Calculated properties

## PbSe2 in I4/mcm, (301) surface
r2SCAN+rVV10 results
E_surf: 0.48 J/m²

## BaGaSn in P6₃/mmc, (101̄3) surface
r2SCAN+rVV10 results
E_surf: 0.75 J/m²

## CoB in Cmcm, (111) surface, spin-unpolarized
r2SCAN results
E_surf: 2.27 J/m²

## CaAcSi in P6₃/mmc, (101̄0) surface
r2SCAN results
remark: perhaps lowered by a distortion
E_surf: 0.67 J/m²

## Pt₅Sn in P6̄2m, (0001) surface
r2SCAN results
E_surf: 1.31 J/m²

## CaPdH in P4/mmm, (101) surface
r2SCAN results
E_surf: 0.78 J/m²

## Th2Au in I4/mcm, (110) surface
r2SCAN results
E_surf: 1.35 J/m²

## MgAu₂ in I4/mmm, (211) surface
r2SCAN results
E_surf: 0.99 J/m²

## SrY₂IrPt in Pmmn, (001) surface
r2SCAN+rVV10 results
E_surf: 0.45 J/m²

## LiYS₂ in R3̄m, (0001) surface, another termination
r2SCAN results
remark: may be polar
E_surf: 1.33 J/m²

## DyCoSi in Pnma, (101) surface
r2SCAN results
E_surf: 1.22 J/m²

## WTc2Ga in Fm-3m, (110) surface
r2SCAN+rVV10 results
E_surf: 2.91 J/m²

## C14 Laves phase YTc₂, (101̄0) surface
PBE results
E_surf: 1.69 J/m²

## BaIr₂Sn₂ in P4/nmm, (001) surface
PBE results
E_surf: 0.85 J/m²

## CrIr in Pmma, (001) surface, no spin
r2SCAN results
E_surf: 2.65 J/m²

## zinc-blende BeS, (110) surface
r2SCAN+rVV10 results
E_surf: 0.87 J/m²

## orthorhombic W₂C, (101) surface
r2SCAN results
E_surf: 2.93 J/m²

## SrPtP in P2₁/c, (100) surface
r2SCAN results
E_surf: 0.72 J/m²

## Sc2NF3 in Pn-3m, (211) surface
r2SCAN results
E_surf: 0.15 J/m²

## K2NiF4-type Ba₂PbO₄, (001) surface
r2SCAN+rVV10 results
E_surf: 0.77 J/m²

## ThNi₂Ge₂ in I4/mmm, (001) surface, spin-unpolarized
r2SCAN+rVV10 results
E_surf: 1.85 J/m²

## CsCl-type ThBi, (211) surface
r2SCAN results
E_surf: 0.79 J/m²

## Mg₂Sn in P6̄2m, (202̄1) surface
r2SCAN results
E_surf: 0.67 J/m²

## Ca₂PdH₄ in I4/mmm, (103) surface
r2SCAN+rVV10 results
E_surf: 0.75 J/m²

## CdSb₂O₆ in P3̄1m, (0001) surface
r2SCAN+rVV10 results
E_surf: 0.92 J/m²

## La₃Sn in I4/mmm, (103) surface
PBE results
remark: perhaps lowered by a distortion
E_surf: 0.81 J/m²

## Ba3Ga3SiH in Imm2, (001) surface
r2SCAN+rVV10 results
E_surf: 0.60 J/m²

## Th₂H(NH₂)N₂ in Cm, (111̄) surface
r2SCAN+rVV10 results
remark: perhaps lowered by a distortion
E_surf: 0.54 J/m²

## TlInCl6 in C2, (021) surface
r2SCAN+rVV10 results
E_surf: 0.24 J/m²

## RaBeSe₂ in P2₁/c, (110) surface
r2SCAN+rVV10 results
E_surf: 0.51 J/m²

## Ca₂RhSi₃ in P6/mmm, (101̄1) surface
r2SCAN results
E_surf: 1.13 J/m²

## Ra₃Ir₄Sn₄ in I4̄3m, (110) surface
r2SCAN+rVV10 results
E_surf: 0.94 J/m²